formula, space group, case, method, remark, calculated band gap [eV]
Pd3Si4, "C2/m, monoclinic", -, HSE06, -, 0.00
TiW2Mn, -, "slab model of the (110) surface, about 9 Å thick, with Zr for the outermost Ti", PBEsol+DMFT, -, 0.00
InSbS, "Pm, monoclinic", -, r2SCAN+D3(BJ), -, 1.08
GaAl4As5(100) surface, "I-4m2, tetragonal", 8.0 Å film, PBEsol, -, 1.02
CaMgZnGe2, "F222, orthorhombic", -, PBEsol, -, 0.00
ZnAl2SeTe3, "P1, triclinic", -, HSE06, -, 2.45
Pb2CdSe2Te, "Immm, orthorhombic", -, HSE06, -, 0.24
Sc3RhGa2, "P4/mmm, tetragonal", -, HSE06, -, 0.00
LuPb2, "I4/mmm, tetragonal", -, r2SCAN+SOC, -, 0.00
MnRu5Ga4, P4/mmm, "(101) surface, 11.7 Å film", r2SCAN, doubtful, 0.00
MnFe4Ni, Amm2, "(010) surface, 5.7 Å film", r2SCAN, -, 0.00
YSc2GaO, "Cmcm, orthorhombic", -, HSEsol+SOC, -, 0.00
RuNbO4, P-421m, "(100) surface, 9.6 Å film", HSE06, doubtful, 0.56
MnAg3S4, I-42m, "(100) surface, 8.4 Å film", LDA, -, 0.00
HfS(110) surface, "I4_1md, tetragonal", 17.9 Å film, LDA, -, 0.00
MgZn6Ga2, Immm, "(010) surface, 14.9 Å film", BEEF-vdW, -, 0.00